Calculated properties

Compound & Case & Method & Remark & Stable charge with the Fermi level at the VBM of amorphous Al2O3 [e] & Stable charge with the Fermi level at the CBM of amorphous Al2O3 [e] \\
\hline
interstitial hydrogen near the interface between amorphous Al$_2$O$_3$ and the underlying amorphous SiO$_2$ & z = 2.1 Å into a-Al$_2$O$_3$ (z = 0 at interface 1), nearest bonded atoms 1 O at q = +1 and 2 Al at q = -1 & HISS & one site in one model; shallow levels aren't counted; its depth differs with its charge & 1 & -1 \\